r2SCAN gives La3ZnO (Imma) a logarithmic mean energy of the phonons that couple in r2SCAN of 7.5 meV, a London penetration depth without defects in r2SCAN of 88 nm, a coherence length without defects in r2SCAN of 114 nm, a spread of the superconducting gap over the Fermi surface in r2SCAN of 64 % and a product of λ and the phonons' mean square energy in r2SCAN of 142 meV².
r2SCAN gives roterbärite (BiCuPdSe3) a magnetic moment of 0.00 μB per atom.
r²SCAN+rVV10 gives Al2Ge4O11 (P-1) a shear modulus of 102 GPa and a Young's modulus of 259 GPa.
r2SCAN predicts that YPtBr (#164) has a shear modulus of 9 GPa and a Young's modulus of 24 GPa.
r2SCAN predicts that Sc5Bi4Te (#87) has a magnetic moment of 0.00 μB per atom.
HSE06 predicts that Zn2TeS (#8) has a lattice thermal conductivity in its best direction at 300 K by the Boltzmann equation in HSE06 of 11.51 W/(m K).
r²SCAN+rVV10 gives La3ZrO (211) (#221) a surface energy of 1.28 J/m².
r2SCAN gives MoAlGe (P3212) a formation energy of -0.27 eV per atom.
r²SCAN, harmonic gives ZnAlSbTe (R3m) (element: Zn) a lowest optical phonon at Γ (negative if imaginary) by r2SCAN of 48 cm⁻¹, a highest phonon at Γ without the LO shift by r2SCAN of 320 cm⁻¹, a lowest phonon among the waves that double the cell (negative if imaginary) by r2SCAN of 38 cm⁻¹, a most imaginary phonon (negative, or 0 if there is none) by r2SCAN of 0 cm⁻¹, a top of the phonon spectrum by r2SCAN of 338 cm⁻¹ and a mean phonon frequency by r2SCAN of 162 cm⁻¹.
r²SCAN+U predicts that CuMnO2 (C2/m) (gap: HSE06, wavelength: 589, thickness: 50) has a calculated Kane energy of the transition across the least direct gap of 0.25 eV.
r2SCAN predicts that SrZr(BO3)2 (#148) has a lattice thermal conductivity along a at 300 K by the Boltzmann equation in r2SCAN of 5.25 W/(m K), a lattice thermal conductivity along b at 300 K by the Boltzmann equation in r2SCAN of 5.25 W/(m K), a lattice thermal conductivity along c at 300 K by the Boltzmann equation in r2SCAN of 3.48 W/(m K), a free path beyond which half of the heat is carried at 300 K by the Boltzmann equation in r2SCAN of 16.6 nm, a mean lattice thermal conductivity with one isotope of each element at 300 K by the Boltzmann equation in r2SCAN of 4.73 W/(m K) and a share of the heat-carrying phonons' scattering that is by four-phonon collisions at 300 K by the Boltzmann equation in r2SCAN of 9.2 %.
r2SCAN gives Sc5Sb4S (C2/m) a magnetic moment of 0.00 μB per atom.
r2SCAN predicts that KNa2GaS3 (P21/c) has a calculated band gap of 3.47 eV.
HSE06 predicts that CdZnGe2P4 (I-4) has a calculated least direct gap of 1.89 eV, a density of 4.36 g/cm³ and an energy above competing phases of 10 meV/atom.
r2SCAN gives gadolinium pyrosilicate (Gd2Si2O7) (#62) a bulk modulus of 117 GPa.
r2SCAN predicts that Y6RuO12 (#148) (remark: the magnetic order is undecided) has a magnetic moment of 0.11 μB per atom.
an optimally tuned hybrid (PBE-based, with a spin-orbit correction) predicts that CsTaS3 (#186) has a calculated excess of the least direct gap over the band gap, by the optimally tuned hybrid of 0.00 eV.
r2SCAN gives antiperovskite Mn3PdN (#221) a magnetic moment of 0.00 μB per atom.
DD-r²SCANH gives Nd3Au3Bi4 (#220) (remark: 4f levels left out) a calculated band gap of 0.69 eV.
Boltzmann equation in r²SCAN, with Mg's mass set to 65.4 gives magnesium chromate (MgCrO4) (#63) (temperature: 300, mass of: Mg, mass: 65.4) a share of the lattice thermal conductivity that is tunnelling between modes at 300 K by the Boltzmann equation in r2SCAN, with one element's mass changed of 3.31 %, a share of the heat-carrying phonons' scattering that is by four-phonon collisions at 300 K by the Boltzmann equation in r2SCAN, with one element's mass changed of 6.8 %, a free path beyond which half of the heat is carried at 300 K by the Boltzmann equation in r2SCAN, with one element's mass changed of 32.2 nm, a lattice thermal conductivity along a at 300 K by the Boltzmann equation in r2SCAN, with one element's mass changed of 9.81 W/(m K), a lattice thermal conductivity along b at 300 K by the Boltzmann equation in r2SCAN, with one element's mass changed of 6.43 W/(m K) and a lattice thermal conductivity along c at 300 K by the Boltzmann equation in r2SCAN, with one element's mass changed of 6.49 W/(m K).
r2SCAN gives the (100) surface of monoclinic LaTaO4 (P21/c) an ionization energy of 6.26 eV.
r2SCAN gives SrPd2Sn2 (#11) a density of 7.67 g/cm³, an energy above competing phases of -47 meV/atom, a cohesive energy of 4.05 eV/atom and a states at Fermi level of 0.48 per eV per atom.
HSE06 gives LuYO2(O2) (Cm) (remark: without LO-TO splitting) a highest zone-center phonon of 995 cm⁻¹.
r²SCAN+rVV10 gives the (110) surface of Cs2TiSe4 (C2/m) a surface energy of 0.22 J/m².